Calculated properties

SnCsS3 [P-1] was studied in hybrid DFT (HSE06), where its calculated band gap equals 2.72 eV. When SnCsS3 (P-1) is measured, the band gap is 2.44 eV (triclinic). Within DFT (r2SCAN), Sc4C2As [R-3m] is found to have a surface energy weighted by Wulff facet area fractions of 0.99 J/m², a flatness of the equilibrium crystal habit of 1.35, an equilibrium crystal shape (ECS) elongation of 1 and a 5 nm particle formation energy of -0.666 eV atom⁻¹. Within DFT (r2SCAN), the TaSc2N3 (203) surface [Pnma] is found to have a surface energy σ of 1.53 J/m². The (011) surface of Zr3NiC [Cmcm] was studied in the study of adsorption in HSE06 (starting from r2SCAN's structures), where its HSE06 adsorption energy of H equals -1.25 eV, its OH adsorption energy (HSE06) equals -2.448 eV and its HSE06-calculated ΔE_H* − ΔE_OH* equals 1.20 eV. BaY2NiO5 [Immm] was studied in an estimate of the branch point (r2SCAN+U+rVV10) (remark: by a rule for s and p bands), where its E_BP − E_VBM equals 1.57 eV. Within DFT (r2SCAN), FeMnB2 [Pmc2_1] is found to have a volume per atom of 8.3 A^3/atom. BaGe4O9 [C2] was studied in hybrid DFT (HSE06), where its net spin moment equals 0.00 Bohr magnetons per atom. Zr4CuN2 [Cmcm] was studied in DFT (r2SCAN), where its net spin moment equals 0.00 Bohr magnetons per atom. Within DFT (r2SCAN), Zr4Sb3 [I-43d] is found to have a volume per atom of 23.0 A^3/atom. Within DFT (PBEsol), GaCo4Ti3 [R-3m] is found to have a net spin moment of 0.35 Bohr magnetons per atom. Gd2O2Se [P-3m1] was studied in DFT (r2SCAN), where its shear modulus G equals 63 GPa and its E-modulus equals 159 GPa. Within r2SCAN+rVV10, PdBa2H4 [Pnma] is found to have a volumetric mass density of 5.51 g cm⁻³, an E_hull (compound itself excluded from the hull) of -16 meV/atom and a cohesive energy per atom of 3.25 eV atom⁻¹. The (110) surface of YMgFe4 [F-43m] was studied in DFT (r2SCAN), where its E_vac − E_F equals 3.62 eV. the ordered Hf0.5Zr0.5Ru (110) surface [Fm-3m] was studied in DFT (r2SCAN) (remark: on (110), next to Hf, Ru and Zr), where its H2O dissociated-state energy with the fragments next to each other (r2SCAN meta-GGA) equals -3.34 eV. Within r2SCAN+rVV10, the Nb2SrO6 (100) surface [Pm-3] (atoms: as cut) is found to have an ionisation energy I at the semilocal level of 5.93 eV and a depth of the conduction band minimum below the vacuum level in semilocal DFT of 3.97 eV. Y15RuO16(O2)8 [Cm] was studied in hybrid DFT (HSE06), where its calculated band gap equals 2.88 eV.